First-principles data

Task: estimate the DFT (r2SCAN) result for CaCu3Pt4O12 in Im-3 (remark: has imaginary modes).
Answer: frequency of the most unstable phonon mode -73 1/cm, maximum phonon wavenumber 671 1/cm and frequency of the uppermost LO branch as q → 0 668 1/cm

Task: estimate the DFT (r2SCAN) result for ordered Mg0.5Zn0.5O in I-42d (at T = 600 K).
Answer: κ_L,a 13 W/m·K, lattice contribution to the b-axis thermal conductivity 13 W/m·K and lattice thermal conductivity along the c axis 14 W/m·K

Q: What does DFT (r2SCAN) give for Pd5InAs in P4/mmm?
A: The intraband plasma frequency Ω_p is 3.3 eV, the root mean square electron velocity on the Fermi surface is 0.67 ×10⁶ m/s, the electron–phonon coupling-weighted log-average phonon energy ħω_log is 13 meV, the λ-weighted rms phonon frequency √⟨ω²⟩ is 16 meV, the product λ⟨ω²⟩ of electron-phonon coupling strength and mean-square phonon energy is 28 meV² and the λ-weighted median phonon energy is 14 meV.

Task: estimate the DFT (r2SCAN) result for PrPdIn in P-62m.
Answer: plasma frequency along the a axis 3.0 eV and plasma frequency ω_p along c 4.4 eV

Task: estimate the DFT (r2SCAN) result for Y2Pd2O7 in Fd-3m.
Answer: ΔH_f -2.1 eV per atom

Task: estimate the DFT (r2SCAN) result for Ba3Mn2S7 in I4/mmm.
Answer: per-axis rms displacement of Ba atoms from equilibrium at 0 K 0.042 Å, per-axis rms displacement of Mn atoms from equilibrium at 0 K 0.047 Å and per-axis rms displacement of S atoms from equilibrium at 0 K 0.060 Å

Q: What does DFT (r2SCAN) give for YAg2 in I4/mmm?
A: The ħω_max is 22 meV.

Q: What does DFT (r2SCAN) give for BaAl2Sb2O7 in R32 (at T = 300 K)?
A: The intragrain lattice thermal conductivity along a for a grain size of 100 nm is 2.5 W/m·K, the single-grain lattice thermal conductivity κ_l (b axis, 100 nm grain) is 2.5 W/m·K and the c-axis lattice thermal conductivity of a single 100 nm grain is 1.5 W/m·K.

Task: estimate the DFT (r2SCAN) result for ordered Sr0.5Ca0.5Ga2O4 in Imm2.
Answer: average self-force constant of Sr 65 N/m, average self-force constant of Ca 125 N/m, average self-force constant of Ga 391 N/m and average self-force constant of O 235 N/m

Task: estimate the r²SCAN and HSE06 result for EuBi2O4Cl in P4/mmm.
Answer: position of the strongest infrared absorption band 289 1/cm, intensity of the strongest IR band 4055 km/mol, sum of IR intensities 6484 km/mol and maximum polar-mode LO frequency ω_LO 537 1/cm

Task: estimate the r²SCAN+U result for TiGeF6 in Fm-3m.
Answer: atomic volume 17 Å³ per atom

Q: What does r²SCAN+U give for LiMnPO4 in Cmcm?
A: The ΔH_f is -2.5 eV per atom.